Simulation summary

* SrPbZrTiO6 in Pm, no. 6: DFT (r2SCAN) (remark: doubtful: it includes the strain energy of another functional's geometry) ΔE_mix vs. Pmm2 Pb2ZrTiO6 and Pmm2 Sr2ZrTiO6 -4.702 meV per atom